Computed values

formula & space group & case & theory & remark & result \\
\hline
RbMgAgTe2 & I-4m2 & (100) surface, 9.0 Å film & PBEsol & doubtful: the cells may differ in a second way, such as a distortion that only some of them made, so their differences needn't come from the stated change & calculated minimum direct band gap 1.433 eV \\
(110)-oriented Rb$_{2}$AgRhCl$_{6}$ surface & #225 & 10.5 Å film & vdW-DF & doubtful: it includes the strain energy of another functional's geometry & specific surface energy 0.38 J/m2 \\
SrNi$_{4}$P$_{2}$ & #65 & - & r2SCAN & - & density of electronic states g(E) within roughly 0.2 eV on either side of the Fermi level 0.804 states/eV per atom \\
(10-11)-oriented MgFe$_{6}$Ge$_{4}$ surface & #166 & 8.4 Å film & PBEsol & - & electron work function 3.62 eV \\